K2Sr2CuO2F4 (space group I4/mmm) by r²SCAN => ρ 4.01 g/cc, energy relative to competing phases 75 meV per atom, cohesive energy Ec 4.52 eV per atom
Co₆Fe₃Pr₂Si₉ (space group Cmmm) by r²SCAN => ρ 6.66 g/cc, energy relative to competing phases 42 meV per atom, DOS(EF) 0.27 per eV per atom
BaP₂Se₆Sr (space group Pc) by r2SCAN+rVV10 => ρ 4.55 g/cc, energy relative to competing phases 5 meV per atom, cohesive energy Ec 3.92 eV per atom
Ce2Ni2Al (space group P4/mbm) by r²SCAN => ρ 7.36 g/cc, energy relative to competing phases 61 meV per atom, cohesive energy Ec 4.59 eV per atom, DOS(EF) 1.31 per eV per atom
Co₂Fe₃La (space group P6/mmm) by GGA-PBE => ρ 7.69 g/cc, energy relative to competing phases 91 meV per atom, cohesive energy Ec 4.82 eV per atom, DOS(EF) 1.03 per eV per atom
GeLiMn (space group F4̄3m) by r²SCAN => ρ 4.15 g/cc, energy relative to competing phases 102 meV per atom, cohesive energy Ec 3.08 eV per atom, DOS(EF) 0.22 per eV per atom
LiScSe2 (space group I-42d) by r²SCAN => ρ 3.29 g/cc, energy relative to competing phases 192 meV per atom, cohesive energy Ec 4.30 eV per atom
LiRh₂V (space group Fm3̄m) by r²SCAN => ρ 8.69 g/cc, energy relative to competing phases -93 meV per atom, cohesive energy Ec 4.74 eV per atom, DOS(EF) 0.13 per eV per atom